Simulation summary

At the PBEsol on HSE06 geometries level, a Ni dopant on a Ti site in antiferrodistortive strontium titanium trioxide (charge -1, spin 1/2, about C1 symmetry, nucleus: Ti with 6 O at 1.89 to 2.04 Å, 3.89 Å from the atom with the most spin) (remark: not checked against measurements; some of the distortion may be the host's own; the sign means little, as η is near 1) shows a nuclear quadrupole coupling constant C_Q of ⁴⁷Ti of 6.20 MHz. According to ωB97X-D3(BJ), the product complex of the gas-phase ligand exchange ZrF4 + GeH4 → ZrHF3 + GeH3F (singlet) has a zirconium–fluorine distance for the bond that the reaction cleaves of 2.30 Å, a Mayer bond order for the zirconium–fluorine bond that undergoes cleavage in the reaction of 0.22, a germanium–hydrogen distance for the bond that the reaction cleaves of 4.01 Å, a Mayer bond order for the germanium–hydrogen bond that undergoes cleavage in the reaction of 0.00, a Zr-H internuclear distance for the bond formed in going from reactants to products of 1.85 Å and a Mayer bond order of the Zr–H bond formed in the reaction of 0.97. According to PBEsol on r2SCAN geometries, Sb interstitial in a-La2O3 (q = -1, midgap Fermi level, mean over the most stable site in each supercell) (remark: not checked against measurements; a learned potential made the glass; the glass settled further in some cells; this method may prefer other sites) has a solution energy with bulk antimony as the reference state of 0.83 eV and an incorporation energy relative to an isolated Sb atom of -2.27 eV. According to HSE06 on r2SCAN geometries, a Ga atom (bonded to 4 O; 3.77 Å from the defect) at an O vacancy (charge 0; the missing O was bonded to 2 Ga and 1 Zn; nearest metals Ga at 1.5 Å, Ga at 1.6 Å, Zn at 1.9 Å, Ga at 3.5 Å and Zn at 3.5 Å) in amorphous In-Ga-Zn oxide (In:Ga:Zn = 1:3:2) (remark: such values missed their lab check; a learned potential made the glass) has a nuclear quadrupole coupling constant C_Q of ⁷¹Ga of -11.7 MHz. At the r²SCAN level, an In atom (bonded to 6 O at 2.04 to 2.54 Å) in a-InGaZnO (In:Ga:Zn = 3:2:1) (no defects, quench #3) (remark: such values missed their lab check, which had only other elements; a learned potential made the glass) shows a ¹¹⁵In quadrupole coupling C_Q (eQV_zz/h) of -173 MHz and an asymmetry parameter η of the electric field gradient tensor of 0.87. At the RPBE//rev-vdW-DF2 level, CHCHCHCHCH* formation from adsorbed cyclopentadienyl on Ir(100) shows an activation barrier relative to the adsorbed reactant of 0.98 eV. At the r²SCAN level, a Zn atom (neighbours O at 1.84, 1.87 and 1.92 Å; nearest metal Zn at 2.98 Å; 2.12 Å from the defect) at an O vacancy (charge +2; the missing O was bonded to 4 Zn; nearest metals Zn at 1.9 Å, Zn at 2.1 Å, Zn at 2.4 Å, Zn at 3.0 Å and Zn at 3.3 Å) in a-GaZnO (Ga:Zn = 1:2) (remark: not checked against measurements; a learned potential made the glass; without the cell's charged background, about 0.2 eV higher per unit of positive charge; with the core hole its sign may differ) shows an initial-state Zn 1s core-level shift (CLS) from the mean Zn binding energy in the defect-free film of 0.98 eV and a change in the atom's initial-state Zn 1s binding energy on introducing the defect of 0.92 eV. According to r²SCAN, a Pt dopant on a Mo site in orthorhombic MoN (molybdenum mononitride) (Pnma) has a q_Bader(Pt) of 0.36 e, a magnetic moment on the Pt atom of 0 Bohr magnetons, a relaxation volume of 3.0 Å³, a shortest Pt-N interatomic distance of 2.18 Å and a shortest Pt-Mo interatomic distance of 2.75 Å. At the ωB97X-D3(BJ) level, the activated complex through which HfI4 and SiH(CH3)3 exchange ligands in the gas phase to form HfHI3 and SiI(CH3)3 (reaction path with spin multiplicity 1) shows a breaking hafnium–iodine bond distance of 2.83 Å, a Mayer bond order of the scissile hafnium–iodine bond of 0.67, a breaking silicon–hydrogen bond distance of 1.82 Å, a Mayer bond order of the scissile silicon–hydrogen bond of 0.28, a r(Hf–H) for the bond being formed of 1.86 Å and a MBO of the forming Hf–H bond of 0.60. According to PBEsol on rescaled r2SCAN geometries, a free-standing 0.68 nm thick (112) film of NbAs (I41md) (6 atomic layers, unlike faces with the top one Nb-terminated, with 3.2 O atoms/nm² adsorbed in an ordered layer on the top face) (remark: functionals differ widely on its moments) has a maximum atomic magnetic moment of 0.00 Bohr magnetons. At the PBEsol on HSE06 geometries level, a Ru dopant on a Si site in 4H-carborundum (4H polytype, charge +1, spin 1/2, on the hexagonal site of Si, about C1 symmetry, nucleus: Ru with 4 C at 1.95 to 1.97 Å, part of the defect and with the most spin) (remark: transition-metal guests' couplings missed their lab check; sensitive to the k-mesh; rough, as it's sensitive to the k-mesh; the orbital term is left out, and may be large) shows an isotropic hyperfine coupling constant a_iso for ruthenium-101 of 27.1 MHz and a ¹⁰¹Ru anisotropic hyperfine constant b (A∥ = a + 2b) of 24.5 MHz. According to r²SCAN, polar o-Hf0.5Zr0.5O2 with 6.25% of the cations replaced by Ho and 1.56% of the O sites left vacant as compensation (fully relaxed at zero stress, one Hf15Zr15Ho2O63 special quasirandom structure, uniform switching path that exchanges the polar and spacer layers) (remark: not checked against measurements) has a polarization switching barrier of 48.2 meV per formula unit, an energy of the switched state referenced to the as-built state, dopants staying on the same sites of 15.6 meV per formula unit and a half of the polarisation reversal 2P_s along the c-axis of 46.8 μC cm⁻². According to transition-state theory on RPBE with r2SCAN+rVV10's prefactor, one adsorbed Al atom on an Nb(110) substrate (remark: the same calculation in r2SCAN+rVV10 missed its lab check on barriers) has a single-path hopping rate in the most favourable direction at 25 °C of 9.2e+07 s⁻¹, a single-path hopping rate in the most favourable direction at 100 °C of 7.7e+08 s⁻¹, a single-path hopping rate in the most favourable direction at 250 °C of 8.8e+09 s⁻¹ and a single-path hopping rate in the most favourable direction at 400 °C of 3.4e+10 s⁻¹. According to PBE0-D3(BJ)//ωB97X-D3(BJ), gaseous Zr(OMe)4(PH3) (name: tetramethoxo(phosphine)zirconium) (remark: not checked against measurements) has a vertical ionization energy of 8.69 eV and an IE_ad (cation made up of loosely associated fragments) of 7.45 eV. According to ωB97M-V//ωB97X-D3(BJ), the gas-phase addition reaction of RuOF4 with HI giving Ru(OH)F4I (remark: not checked against measurements; spin-contaminated) has a Δ‡H at 298 K (singlet PES, referenced to separated reactants) of 144.6 kJ mol⁻¹. At the ωB97M-V/SMD//B3LYP-D4 with no outer waters level, the monoanion [TiCl2(OH)2(H2O)2]⁻ in water solution (distorted octahedral geometry, doublet spin state) shows a highest occupied molecular orbital (HOMO) energy of -7.422 eV, an ε_LUMO (orbital may be diffuse) of 0.610 eV, a ΔG_solv (implicit solvent) of -311.2 kJ mol⁻¹ and a dipole moment about the center of mass of 10.36 D. At the r2SCAN + T-matrix and Boltzmann transport level, an Al dopant on a Sn site in rutile tin(IV) oxide (RTA solution at 300 K, charge-neutral centers with 1 unpaired electron, N_def = 1×10^20 cm^-3) (remark: this method missed its lab check; leaves out scattering by the defect's spin or reorientation; sensitive to a small gap between the defect's levels) shows a phonon frequency at 50% cumulative lattice thermal conductivity of 2.5 THz and a phonon MFP at 50% thermal conductivity accumulation of 79 nm. According to HSE, complex of one indium vacancy and 2 hydrogen atoms near the a-HfO2/a-In2O3 interface (0.8 Å into the a-In2O3 from interface 1) (remark: one site in one model; shallow levels aren't counted; includes a wider rearrangement of the stack) has a stable defect charge at E_F − E_V = 0, with E_V that of a-In2O3 of 4 e and a q at E_F = E_CBM of amorphous In2O3 of -1 e. According to LC-ωPBE-D3(BJ)/SMD//B3LYP-D4, F⁻-induced Si–O bond scission in the SiO2 model cluster SiF3-OSiH3 in water (1 M etchant, 6 more waters treated explicitly, associative channel) (remark: this method missed its lab check) has a product-complex free energy at 25 °C, referenced to the free reactants of -29.2 kJ mol⁻¹. According to rev-vdW-DF2, the reaction SiH3N(CH3)2* → N(CH3)2* + SiH3* on Si-terminated CoSi2(111) precovered with 3.4 (EtCp) per nm² (slab cell with a surface area of 1.49 nm²) (remark: the layer has a lower arrangement that the search missed) has a nitrogen-silicon distance in the activated complex (bond being broken) of 1.98 Å, a modulus of the imaginary harmonic frequency of the transition structure on a rigid slab of 191 cm^-1, a Bader charge on the adsorbate in the transition state (net) of -0.31 e and a zero-point energy correction to the forward activation energy of 0.04 eV. According to ωB97M-V//r2SCAN+rVV10, the reaction S-H* + InMe3 → S-InMe2* + CH4 (first ligand exchange) on Ge(100)-(2×1), with one SH and one H on each dimer, and every SH on the same side of the row (1.28 nm² cell) (remark: r2SCAN+rVV10 missed its lab check on barriers) has an activation barrier from the adsorbed state of 0.85 eV, a TS energy vs. separated reactants of 0.08 eV, a reverse barrier from the adsorbed products of 2.33 eV and an overall energy barrier including desorption (largest rise from any state to a later one) of 0.85 eV. According to r²SCAN, a B dopant on a Se site in cubic MgZn3Se4 (P-43m) (ordered alloy) (remark: this charge state isn't settled) has a d_min(B–Se), q = +5 of 1.97 Å, a Δr(B) from the lattice site, q = +5 of 3.04 Å, a d_min(B–Se), q = +3 of 2.00 Å, a Δr(B) from the lattice site, q = +3 of 2.45 Å, a d_min(B–Zn), q = 0 of 2.09 Å and a Δr(B) from the lattice site, q = 0 of 0.31 Å. According to r2SCAN+rVV10 on rescaled rev-vdW-DF2 geometries, a single nickel atom in place of Ti in the top plane of the Si/Ti-terminated C54 TiSi2 (131) surface (crystal axes a, b, c in order of increasing length) (remark: the same calculation in rev-vdW-DF2 missed its lab check on pure metals) has an E_f(Ni_Ti) referenced to solid Ti and FM bulk Ni of 0.12 eV and a ΔE_seg (this site minus the equivalent site at 4.6 Å depth) of -1.82 eV. At the rev-vdW-DF2//r2SCAN+rVV10 level, the reaction O-H* + InMe3 → O-InMe2* + CH4 (first ligand exchange) on hydroxylated α-Al2O3(0001), with 5.1 terminal OH and 5.1 bridging OH per nm² (1.37 nm² cell) (remark: r2SCAN+rVV10 missed its lab check on barriers) shows an E_a (from the adsorbed state) of 0.46 eV, an energy of the transition state with respect to the infinitely separated reactants of -0.24 eV and a reverse barrier from the adsorbed products of 1.65 eV.